DFT results

compound; symmetry; system; functional; result
Ca2CrRe2O12; P21; -; r²SCAN; magnetic moment 0.0 μB/atom
CuAgSiTe3; Cc; temperature: 300; Boltzmann equation in r²SCAN; "isotropic average of the lattice thermal conductivity tensor at 300 K (Boltzmann transport, r2SCAN meta-GGA) 1.67 W m-1 K-1; lowest directional κL at 300 K (r2SCAN, phonon BTE) 1.57 W m-1 K-1; r2SCAN Boltzmann-transport lattice thermal conductivity anisotropy (highest/lowest direction) at 300 K 1.09; average phonon linewidth-to-frequency ratio at 300 K from the Boltzmann transport equation with r2SCAN 3.63 %; relative coherence contribution to the lattice thermal conductivity at 300 K (BTE, r2SCAN) 6.21 %"